formula & space group & system & functional & maximum PF/τ at room temperature [×10¹⁰ W/(m K² s)] & maximum PF/τ at 600 K [×10¹⁰ W/(m K² s)] & maximum PF/τ at 900 K [×10¹⁰ W/(m K² s)] \\
\hline
bixbyite In2O3 & Ia-3 & electrons & r2SCAN with spin–orbit coupling & 1.8 & 5.1 & 9.2 \\